Computed values

crystal, system, method, remark, outward E_kin of Al after escape (estimate for 6.623 eV recoil) [eV], outward E_kin of Al after escape (estimate for 9.074 eV recoil) [eV]
bare (110)-oriented NiAl surface, "recoil ejection of Al from the surface, kick along the outward normal to the Al atom, which has 6 Al-Ni and 4 Al-Al bonds to the surface and is outermost, 0.92 nm² cell at 0 K", r²SCAN molecular dynamics, not checked against measurements, 0.21, 2.70